Calculated properties

compound	space group	theory	bulk modulus [GPa]
LuNiIn₂	Cmcm	HSE	90